DFT results

monoclinic Bi₃InTe₆ (Cm, monoclinic) was studied in rVV10, where its length of lattice vector a equals 7.711 angstrom, its lattice constant b equals 4.491 angstrom and its c-axis lattice parameter equals 20.55 angstrom. Substitutional Br on the O site in tetragonal MgAl₂O₄ (I4₁/amd, tetragonal) (1/16 substitution) was studied in DFT-r2SCAN, where its length of lattice vector a equals 5.850 angstrom, its c-axis lattice parameter equals 8.299 angstrom, its average distance from the impurity site to the 4 nearest atoms equals 2.466 angstrom and its ΔV_atom/V_atom equals 7.745 %.